crystal & system & theory & work function φ [eV] \\
\hline
Hf2 S2 Se1 Te1 & free-standing 2D crystal, +1.2% in-plane biaxial strain & GGA-PBEsol & 4.94 \\